{"compound": "monoclinic CH8BLiN2O", "space_group": "No. 15", "method": "r2SCAN+rVV10", "elastic tensor component C11 [GPa]": 43.3, "elastic tensor component C12 [GPa]": 7.9, "elastic tensor component C13 [GPa]": 13.0, "elastic tensor component C22 [GPa]": 23.2, "elastic tensor component C23 [GPa]": 10.7, "elastic tensor component C33 [GPa]": 17.0}
{"compound": "orthorhombic RhIrZn6", "space_group": "No. 25", "method": "DFT (r2SCAN)", "elastic tensor component C44 [GPa]": 21.0, "elastic tensor component C55 [GPa]": 56.2, "elastic tensor component C66 [GPa]": 34.3}